We ran HSE on Ir7Rh2 (P-31m) and found that its calculated band gap E_g is 0.00 eV.
When a Na-for-Rb substitution in alpha-rubidium azide (on 1 of 8 sublattice sites) is calculated with GGA-PBEsol (remark: doubtful: the cell isn't fully relaxed), the substitution energy E_sub is 0.60 eV.
We ran PBEsol+U on Mn7CdO12 (Im-3) and found that its average DOS within approximately ±0.4 eV of the Fermi level is 0.145 states/eV per atom, its spin polarization P close to the Fermi level is 100 % and its highest spin magnetic moment among all atomic sites is 3.977 μ_B.
We ran DSH on S substituting for I (next to 3 Cs, 1 In and 2 Rb) in Cs2RbInI4 (P2/m) (1 in 16) and found that its calculated energy gap between occupied and unoccupied states is 2.785 eV, its net spin magnetization integrated over the cell is 1 μ_B and its highest spin magnetic moment among all atomic sites is 0.326 μ_B.
We ran HSE on LaPd7As2 (I4/mmm) (remark: doubtful: it includes the strain energy of another functional's geometry) and found that its formation energy per atom is -0.73 eV per atom.
We ran PET-MAD-S 1.6 (machine-learned potential) on the (11-20) surface of Y2TeS (P63/mmc) (8.0 Å film) and found that its surface energy per unit area is 0.93 J/m².
When the (101) surface of V5RuFe4 (P4/mmm) (8.5 Å film) is calculated with GGA-PBEsol (remark: doubtful), the net spin moment is 0.14 Bohr magnetons per atom.
When a neutral vacant Si site (site 3 of 3) in Sr2Pt3GaSi4 (P-4m2) (30-atom simulation cell, with respect to the elemental phases) is calculated with PET-MAD-S 1.6 (machine-learned potential), the formation energy E_f is 1.18 eV.